Compound & Case & Theory & Remark & Ground-state Bader charge of Ge [e] & Bader charge of Ge with the core hole (hole charge included) [e] \\
\hline
bare Ge(100) in the p(2×2) buckled-dimer reconstruction & surface Ge atom (bonded to 3 Ge, and to N of the adsorbate; 0.5 Å below the adsorbate-free surface's top heavy atom) beside the adsorbed product of the step ZrCp(NMe2)3 → Zr(C5H5)(NMe2)2* + NMe2*, surface concentration Γ = 0.78 nm⁻² & r2SCAN on r2SCAN+rVV10 geometries & the product may have lower forms & 0.28 & 0.07 \\